At the hybrid DFT (HSE06) level, H_{i}^0 in Ag2 Ba2 F2 Se1 Te1 (P4mm, #99) (32 atoms per supercell) shows a calculated largest gap near EF of 1.315 eV, a calculated E_gap (HOMO-LUMO) of 1.315 eV, a total magnetic moment per cell of 1 μ_B and a highest spin moment of any atom of 0.188 μ_B.